- bare W(110), (cyclopentadienyl)tris(dimethylamido)hafnium adsorbed on a full inhibitor layer of trimethoxy(phenyl)silane (bound by SiPh(OMe)3 → SiC9H13O3* + ½ H2; 1.3 per nm²), less one molecule per cell,, 1.48 nm² cell: r2SCAN+rVV10 minimum interatomic distance between Hf of the adsorbed molecule and W of the substrate surface 3.13 Å, minimum interatomic distance between N of the adsorbed molecule and W of the substrate surface 2.27 Å, elevation of the precursor's Hf above the highest non-hydrogen atom of the undisturbed layer -2.5 Å, adsorbate net charge from Bader analysis -0.33 e